Calculated properties

1. wurtzite ZnSe (P63mc, hexagonal): revPBE+D3(BJ) formation enthalpy -0.63 eV atom⁻¹; vs expt.: ZnSe (F-43m): formation enthalpy = -163 kJ/mol (298 K)
2. FeAuNi2 (R-3m, rhombohedral): GGA-PBEsol formation enthalpy 0.12 eV atom⁻¹
3. VHfCN (R3m, rhombohedral): rev-vdW-DF2 (remark: doubtful: it includes the strain energy of another functional's geometry) formation enthalpy -1.20 eV atom⁻¹
4. Si6C5Ge (P3m1): r²SCAN+rVV10 (remark: doubtful: it includes the strain energy of another functional's geometry) formation enthalpy -0.10 eV atom⁻¹
5. Sn4SSe2Te (Pm, monoclinic): PET-OMAD-S (machine-learned potential) (remark: doubtful: it includes the strain energy of another functional's geometry) formation enthalpy -0.39 eV atom⁻¹
6. GdTeF (Pnma, orthorhombic): PBE+U formation enthalpy -2.86 eV atom⁻¹
7. Be15Hf6Ni8 (Fm-3m, cubic): GGA-PBE formation enthalpy -0.41 eV atom⁻¹
8. CoPtSi4 (I41/amd, tetragonal): MACE-MPA-0 (machine-learned potential) formation enthalpy -0.45 eV atom⁻¹
9. Cd4Pb2S3Se3 (P3m1): GGA-PBE (remark: doubtful: it includes the strain energy of another functional's geometry) formation enthalpy -0.55 eV atom⁻¹
10. Cd2SnGeAs4 (Aem2): r²SCAN formation enthalpy -0.14 eV atom⁻¹
11. Zr4CrN5 (I4/m, tetragonal): LAK (remark: doubtful: it includes the strain energy of another functional's geometry) formation enthalpy -1.57 eV atom⁻¹
12. ordered Sc0.8Ga0.2N (C2/m, monoclinic): PET-OMAD-S (machine-learned potential) formation enthalpy -1.69 eV atom⁻¹